Simulation summary

compound; symmetry; case; theory; formation energy [eV/atom]; measured
LuSF; P63/mmc; -; DFT (r2SCAN); -3.22; -
monoclinic KBiTi2O6; C2/m; -; hybrid DFT (HSE06); -2.35; -
tetragonal Zr4Ru3Os; I4/mmm; -; DFT (r2SCAN); -0.70; -
CdCl; C2/m; -; r2SCAN+rVV10; -1.01; -
cubic Rb2NaInF6; Fm-3m; -; r2SCAN+rVV10; -3.06; -
rhombohedral LiCrTeSe; R3m; -; r2SCAN+rVV10; -0.90; -
rhombohedral NaLiBi2Te4; R-3m; -; DFT (r2SCAN); -0.63; -
orthorhombic PbSnS2; Pmn2_1; -; vdW-DF-cx; -0.52; -
LiMnSb; P4/nmm; -; DFT (r2SCAN); -0.50; -
tetragonal PaPt5Si; P4/mmm; -; DFT-PBEsol; -0.88; -
cubic Au3NbSe4; P-43m; -; DFT (r2SCAN); -0.38; -
tetragonal MnCrTe2; P4_2/mmc; -; r2SCAN+rVV10; -0.31; -
scheelite-type YVO4; -; -; DFT (r2SCAN); -3.27; -
cubic Li2RhAl; Fm-3m; -; DFT (r2SCAN); -0.24; -
orthorhombic LaP3O9; C222_1; -; DFT (r2SCAN); -2.73; -
rhombohedral Sr3Cu4; R-3m; -; r2SCAN+rVV10; -0.03; -
Li2AgFeF6; R3; -; r2SCANh; -2.62; -
tetragonal Hg7Cd; I4/mmm; non-spin-polarized; DFT (r2SCAN); 0.01; -
BaPb3; Pm-3m; -; DFT (r2SCAN); -0.46; BaPb3 (R-3m): formation enthalpy = -176 kJ/mol, or -0.456 eV/atom
tetragonal KLaS4; P4/nbm; -; DFT (r2SCAN); -1.47; -
trigonal Sr2Ca4N3Cl3; P-3m1; -; DFT (r2SCAN); -1.76; -
tetragonal BaSr3H4I4; P4mm; -; r2SCAN+rVV10; -1.40; -
orthorhombic Cd(NO3)Cl; Pna2_1; -; r2SCAN+rVV10; -0.80; -
cubic SmVO4; Ia-3d; -; DFT (r2SCAN); -3.14; -
tetragonal Ni2BeZn; P4/mmm; -; DFT (r2SCAN); -0.35; -
V6AlGe; Pm-3; -; DFT (r2SCAN); -0.28; -
cubic Li6NCl3; Fm-3m; -; r2SCAN+D4; -1.37; -
monoclinic NiRhP3S; Pc; -; DFT (r2SCAN); -0.61; -
orthorhombic MgIr2Al; Pmma; -; DFT (r2SCAN); -0.76; -
rhombohedral Ni3H5; R-3m; -; DFT (r2SCAN); 0.04; -
LiInO2; I41/amd; -; hybrid DFT (HSE06); -1.77; -
tetragonal TiB2; I4_1/amd; -; DFT (r2SCAN); -1.09; TiB2 (C32, hexagonal, P6/mmm): formation enthalpy = -71 kcal/mol